Computed values

At the r2SCAN level, Zn at the Mo(110)/bcc Ta(110) coincidence interface (one solute atom per 0.63 nm², matched at 9:8 surface cells, rotated by 19.5°, Ta strained by 1.1% and 1.1%) (remark: not checked against measurements; an idealized interface, with no sites tried inside the Ta; an atom of the conductor has entered the other material) shows a free-surface segregation energy from a substitutional site in bulk Mo (negative if bound) (solute on the Ta fracture surface) of -1.88 eV.
At the r2SCAN level, Ar at a Σ = 11 (332)[1-10] symmetric tilt GB in body-centred cubic Mo (one solute atom per 0.93 nm²) (remark: not checked against measurements) shows a free-surface segregation energy from a substitutional site in bulk Mo (negative if bound) (solute at its most stable site on either fracture surface) of -8.41 eV.
According to r2SCAN, interfacial Cr in the Mo(110)/Si3N4(0001) coincidence interface (beta polymorph of Si3N4) (one solute atom per 1.05 nm², matched at 15:2 surface cells, rotated by 19.5°, Si3N4 strained by 3.6% and 1.5%) (remark: not checked against measurements; an idealized interface, with no sites tried inside the Si3N4; the fracture surfaces are metastable; the parted face has a broken bond, near which the guest sits; includes a transfer of charge that parted faces wouldn't have) has a free-surface segregation energy from a substitutional site in bulk Mo (negative if bound) (solute on the Si3N4 fracture surface) of -2.60 eV.
According to r2SCAN+rVV10, S solute at the Mo(110)∥BLG coincidence-lattice interface (one solute atom per 1.12 nm², matched at 16:22 surface cells, rotated by 6.2°, graphene strained by -0.1% and -2.6%) (remark: not checked against measurements; an idealized interface, with no sites tried inside the graphene) has a free-surface segregation energy from a substitutional site in bulk Mo (negative if bound) (solute on the graphene fracture surface) of 1.02 eV.
At the r2SCAN level, cobalt at the coincidence-lattice interface between Mo(110) and the Si-terminated (111) face of cubic 3C-SiC (one solute atom per 0.84 nm², matched at 6:5 surface cells, rotated by 19.5°, SiC strained by 2.3% and 0.2%) (remark: not checked against measurements; an idealized interface, with no sites tried inside the SiC; includes a transfer of charge that parted faces wouldn't have) shows a free-surface segregation energy from a substitutional site in bulk Mo (negative if bound) (solute on the SiC fracture surface) of -0.22 eV.